compound, system, method, remark, E − ⟨E⟩ over O sites at q = +1 [eV]
"H_i defect in amorphous In-Sn oxide, cation ratio In:Sn = 5:1", "O-In3Sn1 sites, averaged", r²SCAN, a learned potential made the glass; not checked against measurements, 0.21
hydrogen interstitial (H_i) in a-In-Sn-Zn-O with In:Sn:Zn = 1:1:1, "O-Sn2Zn1 sites, averaged", r²SCAN, a learned potential made the glass; not checked against measurements, -0.10
hydrogen interstitial (H_i) in a-In-Si-Zn-O with In:Si:Zn = 3:1:2, "O-In2Zn2 sites, averaged", r²SCAN, a learned potential made the glass; not checked against measurements, -0.24